First-principles data

crystal, symmetry, system, expt., functional, remark, result
ordered LaCoGe0.5Si0.5, P4mm, "As_Ge center, 1 of 4 replaced", -, DFT-PBEsol, -, lattice constant a 4.061 Å; lattice constant c 7.068 Å; mean distance from the doped site to its 4 nearest neighbours 2.376 Å; change in volume per atom -0.109 %
Zr5SnGe2, Fmmm, "Ga substituting for Sn, 1 in 4", -, DFT (r2SCAN), -, lattice constant a 10.18 Å; lattice constant b 10.18 Å; lattice constant c 12.71 Å; mean distance from the doped site to its 10 nearest neighbours 2.991 Å; change in volume per atom -0.942 %
Ga4As3Bi, P-43m, -, -, DFT (r2SCAN), -, lattice constant a 5.841 Å; density 5.937 g/cm³; mean distance to the nearest neighbour 2.512 Å; mean distance from As to its 4 nearest neighbours 2.493 Å
TiNb2Si6, C222, "As substituting for Si (next to 4 Nb, 9 Si and 1 Ti), 1 in 24", -, DFT (r2SCAN), -, lattice constant a 4.769 Å; lattice constant b 8.292 Å; lattice constant c 6.573 Å; mean distance from the doped site to its 14 nearest neighbours 2.873 Å; change in volume per atom 0.436 %
InTaO4, Pnc2, -, -, hybrid DFT (HSE06), -, lattice constant a 5.236 Å; lattice constant b 4.797 Å; lattice constant c 5.767 Å
CZr2, C2/m, "Cl_C center, 1 of 12 replaced", -, DFT (r2SCAN), -, lattice constant a 5.813 Å; lattice constant b 3.358 Å; lattice constant c 5.717 Å; mean distance from the doped site to its 6 nearest neighbours 2.491 Å; change in volume per atom 0.997 %
AlGaInSb3, Pm, "Sn_Sb center (next to 2 Al, 1 Ga and 1 In), 1 of 12 replaced", -, DFT (r2SCAN), -, lattice constant a 7.669 Å; lattice constant b 4.435 Å; lattice constant c 10.97 Å; mean distance from the doped site to its 4 nearest neighbours 2.682 Å; change in volume per atom -0.093 %
TaNb3P4, P1, "Hf substituting for Ta, 1 in 4", -, DFT (r2SCAN), -, lattice constant a 4.733 Å; lattice constant b 6.199 Å; lattice constant c 9.466 Å; mean distance from the doped site to its 6 nearest neighbours 2.585 Å; change in volume per atom 0.847 %
CGaHf2, P63/mmc, -, -, DFT (r2SCAN), -, lattice constant a 3.279 Å; lattice constant c 13.92 Å; density 11.24 g/cm³; mean distance to the nearest neighbour 2.432 Å; shortest distance between two atoms 2.266 Å
PtSSe, C2/m, -, -, r2SCAN+D3(BJ), -, lattice constant a 21.91 Å; lattice constant b 3.632 Å; lattice constant c 6.290 Å
Sr2Rh4NiSb3, C222, -, -, DFT (r2SCAN), -, lattice constant a 6.224 Å; lattice constant b 6.229 Å; lattice constant c 10.72 Å
Mo3N4Nb, P3m1, "C_N center (site 4 of 8), with 4.17% carbon", -, DFT (r2SCAN), -, lattice constant a 2.874 Å; lattice constant c 22.88 Å; mean distance from the doped site to its 6 nearest neighbours 2.210 Å; change in volume per atom 0.336 %
N6TaTi2Zr3, C2/m, "P_N center (site 2 of 2), 1 of 18 replaced", -, DFT (r2SCAN), -, lattice constant a 5.500 Å; lattice constant b 9.524 Å; lattice constant c 5.487 Å; mean distance from the doped site to its 6 nearest neighbours 2.401 Å; change in volume per atom 3.101 %
Co3Ge2Ru3Si4, Amm2, -, -, DFT (r2SCAN), -, lattice constant a 5.805 Å; lattice constant b 4.095 Å; lattice constant c 12.19 Å
CaSbO4, P-1, -, -, hybrid DFT (HSE06), -, lattice constant a 5.213 Å; lattice constant b 5.559 Å; lattice constant c 6.218 Å; density 4.406 g/cm³; mean distance to the nearest neighbour 1.906 Å; shortest distance between two atoms 1.420 Å
Ba2Mg4Sn3Ge, C222, "Cd substituting for Mg (site 3 of 3), 1 in 12", -, DFT (r2SCAN), -, lattice constant a 6.844 Å; lattice constant b 6.881 Å; lattice constant c 12.05 Å; mean distance from the doped site to its 5 nearest neighbours 2.873 Å; change in volume per atom 0.167 %
Ge2MgRh2Sr, P4mm, "Ga_Ge center (site 1 of 2), 1 of 8 replaced", -, DFT (r2SCAN), -, lattice constant a 4.123 Å; lattice constant c 7.274 Å; mean distance from the doped site to its 4 nearest neighbours 2.503 Å; change in volume per atom 0.147 %
MnB4, Pnnm, -, MnB4 (monoclinic): density 4.45 g/cm³ (theoretical density from lattice), DFT-PBEsol, -, lattice constant a 4.566 Å; lattice constant b 5.333 Å; lattice constant c 2.918 Å; density 4.589 g/cm³; mean distance to the nearest neighbour 1.769 Å; shortest distance between two atoms 1.710 Å
CMgN2, R-3m, "Cd_Mg center, 1 of 8 replaced", -, DFT (r2SCAN), -, lattice constant a 3.302 Å; lattice constant c 14.19 Å; mean distance from the doped site to its 6 nearest neighbours 2.325 Å; change in volume per atom 2.796 %
ordered Ge0.1875Si0.8125, Pmm2, "Bi_Ge center (site 3 of 3), with 8.33% bismuth", -, DFT (r2SCAN), -, lattice constant a 3.896 Å; lattice constant b 7.793 Å; lattice constant c 10.94 Å; mean distance from the doped site to its 4 nearest neighbours 2.635 Å; change in volume per atom 0.856 %
rock-salt CrN, Fm-3m, "Ge_Cr center, 1 of 16 replaced", -, DFT (r2SCAN), not the ground state, lattice constant a 4.186 Å; mean distance from the doped site to its 6 nearest neighbours 2.043 Å; change in volume per atom 0.249 %
S2SbSc4, Cmcm, -, -, DFT (r2SCAN), -, lattice constant a 3.811 Å; lattice constant b 12.13 Å; lattice constant c 12.36 Å; density 4.249 g/cm³; mean distance to the nearest neighbour 2.564 Å; mean distance from Sb to its 6 nearest neighbours 2.940 Å
BCuHg2Se4, I-4, -, -, DFT (r2SCAN), -, lattice constant a 5.775 Å; lattice constant c 10.77 Å
ordered Mg0.25Cd0.5Hg0.25Se, I-42m, "Ag_Mg center, 1 of 4 replaced", -, DFT (r2SCAN), -, lattice constant a 6.055 Å; lattice constant c 12.36 Å; mean distance from the doped site to its 4 nearest neighbours 2.607 Å; change in volume per atom -0.027 %